1. Au4 Cu1 In1 (C2/m): r2SCAN+SOC heat of formation -0.08 eV atom⁻¹